Crystal, Symmetry, System, Theory, Ionisation energy [eV]
Br2 Cl1 In1, "C2, No. 5", "freestanding sheet, 2 layers", rVV10, 7.41
Cl4 K1 Tl1, "I41/a, No. 88", "(001)-oriented surface, 15.1 Å film", r2SCAN meta-GGA, 8.03